First-principles data

[DFT-PBEsol] clean Si(001)-2×1, band of the wag of H bonded to two Si (mixed with the rock of SiH2 bonded to Ge and Si; wag of SiH2 bonded to Si; one mode per cell) at the reacting site after the step Si2H6(g) → Si2H5* + H* (at the two atoms of one dimer (bare Si and bare Ge)), 2.4 nm² cell (remark: the product may have lower forms): harmonic normal-mode frequency = 448 cm-1
[r2SCAN+rVV10] α-cristobalite SiO2(101) with 4.9 single silanols per nm², band of the rock of CH3 bonded to N (mixed with the symmetric N-C stretch of CH3 bonded to N; the 5th highest in wavenumber of 5 such; one mode per cell) at the reacting site after the step O-H* + SiMe2(NMe2)2 → O-SiMe(NMe2)2* + CH4, 1.6 nm² cell (remark: such values missed their lab check in r2SCAN+rVV10; the product may have lower forms): harmonic normal-mode frequency = 1020 cm-1, harmonic frequency ω of the deuterated analog (D for H) = 856 cm-1